{"formula": "rutile hafnia", "case": "P = 2.5 GPa", "xc": "r2SCAN+SOC", "calculated smallest direct gap [eV]": 4.467, "experimental value": "HfO2 (phase not stated) at ambient pressure: smallest direct gap = 5.9 eV"}
{"formula": "Ga2Sb", "sg": "P63/mmc", "case": "-1.2% uniaxial strain along [0001]", "xc": "HSE", "calculated band gap [eV]": 0.00}
{"formula": "CoGeMnZr", "sg": "F-43m, cubic", "case": "-1.5% equibiaxial strain in (001)", "xc": "SevenNet-0 (machine-learned potential)", "remark": "without LO-TO splitting", "top optical phonon [cm-1]": 209}
{"formula": "Ga4S7Sr", "sg": "C2/c, monoclinic", "xc": "GGA-PBEsol", "hole mass (harmonic mean over directions) [m_e]": 1.373, "shear modulus (Hill average) [GPa]": 18.21, "Young's modulus (Hill average) [GPa]": 47.09, "Poisson's ratio (Hill average)": 0.293, "longitudinal speed of sound in a polycrystal [km/s]": 4.274}
{"formula": "C2Mo4PZn", "sg": "P-6m2, hexagonal", "case": "constrained to the Nb4ZnC2P lattice", "xc": "r²SCAN", "density of states within about 0.2 eV of the Fermi level [states/eV per atom]": 0.494}
{"formula": "CoFeNi5Pt", "sg": "P4/mmm, tetragonal", "xc": "SevenNet-0 (machine-learned potential)", "lowest optical phonon at the zone centre (negative if imaginary) [cm⁻¹]": 96.27}
{"formula": "4H-silicon carbide", "sg": "P6_3mc, hexagonal", "case": "initial structure: P63mc", "xc": "r²SCAN", "elastic constant C33 [GPa]": 578.2, "elastic constant C44 [GPa]": 173.0, "Poisson's ratio (Hill average)": 0.155, "Vickers hardness (empirical estimate) [GPa]": 30.76, "longitudinal speed of sound in a polycrystal [km/s]": 12.44, "transverse speed of sound in a polycrystal [km/s]": 7.948, "experimental value": "C33 = 553 GPa (4H, 300 K), C44 = 169 GPa (hexagonal (4H, 6H), single crystal, one value given for both 4H and 6H), Poisson's ratio = 0.14 (4H), Knoop hardness = 23.98 GPa (4-layer polytype, ceramic, 300 g load, mixed 4H/6H, powder with 1.69 wt% O), longitudinal speed of sound = 13.5 km/s (4H); SiC (phase not stated): transverse speed of sound = 7700 m/s (ceramic, hot-pressed)"}
{"formula": "AsIn4NPSb", "sg": "Cm, monoclinic", "case": "+1.5% strain along [010], no Poisson relaxation", "xc": "AM05", "calculated band gap [eV]": 0.00}
{"formula": "BCaCu2Zn2", "sg": "P4/mmm, tetragonal", "xc": "GGA-PBEsol", "calculated band gap [eV]": 0.00}
{"formula": "MoGe", "sg": "P213", "xc": "r²SCAN", "volume [Å³/atom]": 15.3}
{"formula": "In6ScY", "sg": "P4/mmm, tetragonal", "xc": "optB88-vdW", "density of states within about 0.2 eV of the Fermi level [states/eV per atom]": 0.606}
{"formula": "Mg2CdZnSe4", "sg": "R3m", "xc": "SevenNet-l3i5 (machine-learned potential)", "bulk modulus [GPa]": 46}